Calculated properties

Compound, System, Functional, Remark, Enthalpy at 298 K relative to the separated reactants [kJ/mol]
the reactant complex of the gas-phase reaction HN(CH3)2 + cyclo[OSiH2OSiH2OSiH2] → CH3N(CH3)SiH2OSiH2OSiH2OH, singlet; second reactant: a molecular model of a siloxane ring of three Si; surface modeled: silica, ωB97M-V//ωB97X-D3(BJ), not checked against measurements, -33.3
the reactant complex of the gas-phase reaction Zr(N(CH3)2)4 + SiH(NH2)3 → ZrH(N(CH3)2)3 + Si(NH2)3(N(CH3)2), singlet; second reactant: a molecular model of a hydride on nitride; surface modeled: silicon nitride, PBE0-D3(BJ)//ωB97X-D3(BJ), not checked against measurements, -51.4
reactant complex of the gas-phase reaction CoCp(CO) + Si(OH)(CH3)(OSiH3)2 → CoH(OSi(CH3)(OSiH3)2)Cp(CO), triplet; second reactant: a molecular model of a silanol beside a methyl; surface modeled: a low-k organosilicate, PW6B95-D3(BJ)//ωB97X-D3(BJ), not checked against measurements, -45.0
reactant complex of the gas-phase reaction Si(CH3)3(N(CH3)2) + cyclo[OSiH2OSiH2OSiH2] → Si(CH3)3(OSiH2OSiH2OSiH2N(CH3)2), singlet; second reactant: a molecular model of a siloxane ring of three Si; surface modeled: silica, ωB97M-V//ωB97X-D3(BJ), not checked against measurements, -24.7
reactant-side complex along the gas-phase abstraction path from CoCl2 + SiH3 to CoCl + SiH3Cl, triplet spin state, r²SCAN-D4//ωB97X-D3(BJ), not checked against measurements, -156.2
reactant-side complex along the gas-phase abstraction path from SnCl2 + SiH3 to SnCl + SiH3Cl, doublet spin state, ωB97M-V//ωB97X-D3(BJ), not checked against measurements, -87.5
reactant complex of the gas-phase reaction Al(CH3CH(CH3)O)(CH3)2 + Si(NH2)4 → Al(CH3)2(NH2) + Si(NH2)3(OCH(CH3)2), singlet; second reactant: a molecular model of an amino group; surface modeled: silicon nitride, PW6B95-D3(BJ)//ωB97X-D3(BJ), not checked against measurements, -115.0
association complex formed by AlF3 and SiH2Cl2 in the gas phase before they exchange ligands to yield AlClF2 and SiH2ClF, spin multiplicity 1, r²SCAN-D4//ωB97X-D3(BJ), not checked against measurements, -61.3
intermediate complex on the reactant side of the transition state for the gas-phase insertion MoO2F2 + SiF2 → MoO2(SiF3)F, spin multiplicity 1, ωB97M-V//ωB97X-D3(BJ), not checked against measurements, -30.3
product complex (PC) for the ligand exchange MoF5(g) + Si2H6(g) → MoHF4(g) + SiH3SiH2F(g), doublet spin state, PBE0-D3(BJ)//ωB97X-D3(BJ), not checked against measurements, -49.7
association complex formed by BBr3 and AlCl3 in the gas phase before they exchange ligands to yield BBr2Cl and AlBrCl2, spin multiplicity 1, ωB97M-V//ωB97X-D3(BJ), not checked against measurements, -32.4
reactant complex of the gas-phase ligand exchange Ni(CH2CHCH2)Cp + AlCl3 → Ni(CH2CHCH2)Cl + AlCpCl2, spin multiplicity 1, r²SCAN-D4//ωB97X-D3(BJ), not checked against measurements; spin-contaminated, -78.6